DFT results

A Pb substitutional on Al (site 2 of 3) in TiCu6Al6 (C2/m) (1 in every 12 substituted) was studied in r²SCAN+rVV10+SOC, where its density of states N(E) averaged over approximately E_F ± 0.4 eV equals 0.298 states/eV per atom. Fe substituting for Mn in Mn2Co4AlGe (R-3m) (1 in 8) was studied in DFT (PBEsol), where its lattice parameter a equals 3.988 angstrom, its c-axis lattice parameter equals 19.54 angstrom, its average distance from the dopant site to its 8 nearest neighbors equals 2.426 angstrom and its per-atom volume change ΔV/V_0 equals 0.038 %. Within HSE06 hybrid DFT, a neutral Au-on-Ir antisite in Ti2Ir2Au (P4/mbm) (30-atom cell, from the pure elements) (remark: doubtful: it includes the strain energy of another functional's geometry) is found to have a defect formation enthalpy ΔH_f of 0.96 eV. Within DFT (PBEsol), the (010) surface of In3Al2N3P2 (Cm) (3.6 Å film) is found to have an electron affinity χ of 3.71 eV. Mg3LaY2Ag3 (Amm2) was studied in WC, where its density of states N(E) averaged over approximately E_F ± 0.4 eV equals 0.865 states/eV per atom. A neutral La-on-Sr antisite in SrLaCuTe3 (P-1) (36-atom cell, chemical potentials of the pure elements) was studied in DFT (PBEsol), where its defect formation enthalpy ΔH_f equals 0.14 eV. A Te substitutional on Cl in Sr3SiCl2 (C2/m) (1 in every 10 substituted) was studied in r²SCAN+SOC, where its energy of substitution equals 0.76 eV. Within DFT (PBEsol), a neutral Sn-on-Pd antisite in YPd2Sn (P63/mmc) (32-atom cell) is found to have a density of states N(E) averaged over approximately E_F ± 0.4 eV of 0.481 states/eV per atom. V2MoSi (P42/mmc) was studied in optB88-vdW (remark: doubtful: it includes the strain energy of another functional's geometry), where its enthalpy of formation equals -0.37 eV/atom. A Nb substitutional on Au in A15 Ta3Au (Pm-3n) (x_Nb = 25%) was studied in r2SCAN meta-GGA, where its density of states N(E) averaged over approximately E_F ± 0.4 eV equals 0.806 states/eV per atom. Within LAK, the (0 1 0) ordered InP0.5As0.5 surface (Pmc21) (21.9-Å-thick slab) (remark: doubtful: it includes the strain energy of another functional's geometry) is found to have a surface formation energy of 0.54 J/m2. Sr4In2Ga (R-3m) was studied in r²SCAN+D4, where its cell volume per atom equals 36.6 Å3/atom.